{"compound": "rhombohedral yttrium oxyfluoride", "space_group": "#166", "system": "La_Y", "method": "r²SCAN", "remark": "this charge state isn't settled", "μ_La in the PAW sphere at defect charge state q = +3 [μ_B]": -0.01, "μ_La in the PAW sphere at defect charge state q = -1 [μ_B]": 0.09}